r²SCAN+rVV10 gives tetragonal SrTiO3(001) (TiO2 termination), clean at the outset, after O→Cl exchange of 5.0 O per nm² with 2 Cl per O removed (surface area of 1.21 nm² per cell) (remark: a rebuilt layer, which a real surface needn't reach) a number of broken back bonds per cell of 7.

r²SCAN+rVV10 gives amorphous Ta2O5 with OH (rearranged, 3.1 HCl adsorbed per nm²) (surface area of 1.27 nm² per cell) (remark: one patch of a glass that a learned potential made; the starting surface has a lower form) a number of broken back bonds per cell of 0.